Calculated properties

Formula; Symmetry; System; Functional; Remark; Result; experiment
baddeleyite-type TiO2; P21/c; -; PBE; -; "lattice constant a 4.855 Å; lattice constant b 4.905 Å; lattice constant c 5.105 Å; density 4.434 g/cm³; mean distance to the nearest neighbour 1.907 Å; β of the conventional cell 100.3 °"; density 4.72 g/cm³ (akaogiite)
ordered Hf0.25Zr0.75O2; Amm2; -; r2SCAN; -; "lattice constant a 3.594 Å; lattice constant b 7.183 Å; lattice constant c 10.43 Å; density 7.159 g/cm³; mean distance to the nearest neighbour 2.068 Å; shortest distance from O to its first shell of neighbours 2.056 Å"; -
GaScO3; R3c; -; PBE; -; "lattice constant a 5.229 Å; lattice constant c 13.96 Å; density 4.902 g/cm³; mean distance to the nearest neighbour 1.980 Å; shortest distance from O to its first shell of neighbours 1.954 Å; longest distance from O to its first shell of neighbours 2.186 Å"; -
Ba2FeNbO6; P4/mmm; +1.5% biaxial strain in the (001) plane; PBEsol; not the ground state; "lattice constant a 4.051 Å; lattice constant c 8.127 Å; density 6.466 g/cm³; mean distance to the nearest neighbour 2.147 Å; shortest distance from Fe to its first shell of neighbours 2.026 Å; longest distance from Fe to its first shell of neighbours 2.119 Å"; -
Ta2O5; Pbam; -; PBEsol; -; "lattice constant a 5.703 Å; lattice constant b 11.96 Å; lattice constant c 3.572 Å; density 6.024 g/cm³; mean distance to the nearest neighbour 1.864 Å; shortest distance from O to its first shell of neighbours 1.821 Å"; Ta2O5 (α, orthorhombic (low)): density 8.3 g/cm³
YSc2InN4; I-4m2; -; PBEsol; -; "lattice constant a 4.626 Å; lattice constant c 9.233 Å; density 5.878 g/cm³; mean distance to the nearest neighbour 2.237 Å"; -
InGaPAs; Pmm2; (100) in-plane biaxial strain of +0.5%; PBE; -; "lattice constant a 4.100 Å; lattice constant b 4.159 Å; lattice constant c 5.910 Å; density 4.787 g/cm³; mean distance to the nearest neighbour 2.491 Å; shortest distance from P to its first shell of neighbours 2.439 Å"; -
FePt2Ni; P4/mmm; under uniaxial strain of -1.2% in the [001] direction; PBE; -; "lattice constant a 2.731 Å; lattice constant c 7.314 Å; density 15.36 g/cm³; mean distance to the nearest neighbour 2.658 Å; shortest distance from Ni to its first shell of neighbours 2.656 Å; longest distance from Ni to its first shell of neighbours 2.731 Å"; unstrained FePt2Ni (ferronickelplatinum, P4/mmm): a = 3.871, c = 3.635 Å, density 15.39 g/cm³ (calculated from X-ray cell)
MgCdSn2O6; R3; (0001) in-plane biaxial strain of -2%; PBEsol; -; "lattice constant a 5.290 Å; lattice constant c 14.70 Å; density 6.576 g/cm³; mean distance to the nearest neighbour 2.053 Å; shortest distance from Mg to its first shell of neighbours 2.060 Å; longest distance from Mg to its first shell of neighbours 2.179 Å"; -
ZrTaCoSi2; I-4m2; (001) in-plane biaxial strain of -1%; PBE; -; "lattice constant a 3.773 Å; lattice constant c 11.13 Å; density 8.119 g/cm³; mean distance to the nearest neighbour 2.505 Å; shortest distance from Co to its first shell of neighbours 2.487 Å; longest distance from Co to its first shell of neighbours 2.668 Å"; -
NbZrGe2O8; P-4m2; at a pressure of 3 GPa; PBEsol; -; "lattice constant a 3.445 Å; lattice constant c 10.44 Å; density 6.130 g/cm³; mean distance to the nearest neighbour 1.942 Å; shortest distance from O to its first shell of neighbours 1.898 Å; longest distance from O to its first shell of neighbours 1.994 Å"; -
BiCoO3; R3c; (0001) in-plane biaxial strain of +1%; PBEsol; -; "lattice constant a 5.460 Å; lattice constant c 12.72 Å; density 9.580 g/cm³; mean distance to the nearest neighbour 2.020 Å; shortest distance from Co to its first shell of neighbours 1.933 Å; longest distance from Co to its first shell of neighbours 1.961 Å"; -
ZnSnPAs; I212121; -3% biaxial strain in the (001) plane; PBE; -; "lattice constant a 5.626 Å; lattice constant b 5.655 Å; lattice constant c 12.03 Å; density 5.035 g/cm³; mean distance to the nearest neighbour 2.440 Å; shortest distance from Zn to its first shell of neighbours 2.371 Å"; -
K2Hg2BiSb; P-6m2; at a pressure of 1 GPa; PBEsol; -; "lattice constant a 4.856 Å; lattice constant c 9.746 Å; density 6.759 g/cm³; mean distance to the nearest neighbour 3.094 Å; shortest distance from Sb to its first shell of neighbours 2.804 Å; longest distance from Sb to its first shell of neighbours 2.804 Å"; -
Cr3Fe3Ge2; P-6m2; -; PBE; -; "lattice constant a 5.113 Å; lattice constant c 4.266 Å; density 8.060 g/cm³; mean distance to the nearest neighbour 2.491 Å"; -
Ge2SbGaTe5; P3m1; -; rev-vdW-DF2; -; "lattice constant a 4.195 Å; lattice constant c 16.77 Å; density 6.334 g/cm³; mean distance to the nearest neighbour 2.928 Å"; -
RuMnGa2; P4/mmm; at a pressure of 6 GPa; PBE; -; "lattice constant a 2.997 Å; lattice constant c 5.936 Å; density 9.203 g/cm³; mean distance to the nearest neighbour 2.577 Å; mean distance from the Mn site to its 8 nearest neighbours 2.607 Å"; -
CaB2SnO6; R-3; -; PBE; -; "lattice constant a 4.919 Å; lattice constant c 16.35 Å; density 4.019 g/cm³; mean distance to the nearest neighbour 1.559 Å; shortest distance from Sn to its first shell of neighbours 2.091 Å; longest distance from Sn to its first shell of neighbours 2.091 Å"; a = 4.86, c = 15.95 Å, density 4.2 g/cm³ (nordenskiöldine)
MgZn6O7; C2/m; under uniaxial strain of -1.2% in the [010] direction; PBEsol; -; "lattice constant a 13.21 Å; lattice constant b 2.983 Å; lattice constant c 7.409 Å; density 6.492 g/cm³; mean distance to the nearest neighbour 2.118 Å; shortest distance from Zn to its first shell of neighbours 2.121 Å"; -
Ga4N; P-43m; -; rev-vdW-DF2; -; "lattice constant a 4.381 Å; density 5.786 g/cm³; mean distance to the nearest neighbour 2.032 Å"; -
Ti2NF2Br; Pmmm; -; PBEsol; -; "lattice constant a 3.105 Å; lattice constant b 3.893 Å; lattice constant c 6.977 Å; density 4.482 g/cm³; mean distance to the nearest neighbour 2.093 Å"; -
MgCl2; P42/mnm; -; PBE; -; "lattice constant a 6.014 Å; lattice constant c 3.731 Å; density 2.343 g/cm³; mean distance to the nearest neighbour 2.499 Å; shortest distance from Cl to its first shell of neighbours 2.499 Å; longest distance from Cl to its first shell of neighbours 2.589 Å"; MgCl2 (rhombohedral, R-3m): density 2.32 g/cm³
ZnGeCSe; I212121; (100) in-plane biaxial strain of +1.5%; PBEsol; -; "lattice constant a 4.834 Å; lattice constant b 5.179 Å; lattice constant c 10.76 Å; density 5.646 g/cm³; mean distance to the nearest neighbour 2.110 Å; shortest distance from Ge to its first shell of neighbours 1.967 Å"; -
WMo3S4Te4; Pm; (001) in-plane biaxial strain of +1.5%; rev-vdW-DF2; -; "lattice constant a 5.850 Å; lattice constant b 3.395 Å; lattice constant c 13.48 Å; density 6.888 g/cm³; mean distance to the nearest neighbour 2.530 Å; shortest distance from Mo to its first shell of neighbours 2.424 Å"; -